First-principles data

near-interface oxygen vacancy in a-Al<sub>2</sub>O<sub>3</sub>/a-SiO<sub>2</sub>, 1.2 Å into the amorphous Al2O3 from interface 1 / HSE06 (remark: one site in one model; shallow levels aren't counted; a nearby site is lower; a lower state of another sort isn't counted; includes a wider rearrangement of the stack; a lower structure may be missing) / stable charge state at the a-Al<sub>2</sub>O<sub>3</sub> VBM: 2 e / q(E<sub>F</sub> = E<sub>CBM</sub>), a-Al<sub>2</sub>O<sub>3</sub>: 0.00 e